Calculated properties

[WO2(C6H4O2)2]²⁻(aq), distorted octahedral, singlet, ligand bound by 4 phenolic O; ligand, in any protonation state: catecholate by ωB97M-V/SMD//B3LYP-D4 with no outer waters => lowest Wiberg bond order from W to the ligand's phenolic O 0.40, highest Wiberg bond order from W to the ligand's phenolic O 0.63, W–oxo Wiberg bond index 1.54